Computed values

Q: What does HSE06 give for BiCaO3 (P21/c)?
A: The theoretical least direct gap is 2.47 eV and the density is 6.90 g/cm³.

Task: estimate the HSE06 result for Er2Ti2O7 (Fd-3m) (remark: 4f levels left out).
Answer: theoretical least direct gap 4.50 eV and theoretical band gap with spin-orbit coupling 4.50 eV

Task: estimate the r²SCAN+rVV10 result for InSiSe3 (R-3).
Answer: theoretical least direct gap 1.72 eV

Task: estimate the HSE06 result for Li7O6Ta (P1).
Answer: theoretical least direct gap 6.35 eV

Q: What does HSE06 give for MgO6V2 (P-1)?
A: The theoretical least direct gap is 4.03 eV.

Q: What does r²SCANh give for tilasite (AsCaFMgO4)?
A: The theoretical least direct gap is 6.16 eV, the density is 3.83 g/cm³ and the energy above competing phases is -31 meV/atom.
Experiment gives it a density of 3.77 g/cm³ (tilasite, single crystal).

Task: estimate the HSE06 result for LiP3Si2 (Cc).
Answer: theoretical least direct gap 1.54 eV, density 2.31 g/cm³ and energy above competing phases 13 meV/atom

Q: What does HSE06 give for Mg2N8Si5 (Pmn21)?
A: The theoretical least direct gap is 3.11 eV.

Task: estimate the HSE06 result for Cd2P4SiSn (I-4).
Answer: theoretical least direct gap 1.98 eV, theoretical band gap with spin-orbit coupling 1.97 eV, density 4.41 g/cm³ and energy above competing phases 4 meV/atom

Q: What does HSE06 give for BaBi2OSr3 (I4mm)?
A: The theoretical least direct gap is 1.29 eV.

Task: estimate the HSE06+D3 result for SD-Li2NO2P.
Answer: theoretical least direct gap 7.95 eV, density 2.76 g/cm³ and energy above competing phases -5 meV/atom

Q: What does HSE06+D3 give for MoO12Te3Y2 (Pnma)?
A: The theoretical least direct gap is 4.19 eV, the theoretical band gap with spin-orbit coupling is 4.19 eV, the density is 5.74 g/cm³ and the energy above competing phases is -26 meV/atom.